Simulation summary

## RbScFeN2 in P-4m2
MACE-MPA-0 (machine-learned potential) results
remark: not the ground state
elastic stiffness constant C<sub>44</sub>: 0.76 GPa